InGaZnO4 in the amorphous phase, Zn atom (bonded to 4 O; 2.95 Å from the defect) at interstitial H (charge -1; as H on metal; nearest metals Zn at 1.7 Å, Ga at 1.8 Å, Zn at 2.7 Å, Ga at 2.9 Å and Zn at 3.0 Å) by HSE06 on r²SCAN geometries (remark: such values missed their lab check; a learned potential made the glass; usually not the lowest form at this charge) → quadrupole coupling C_Q of ⁶⁷Zn -21.6 MHz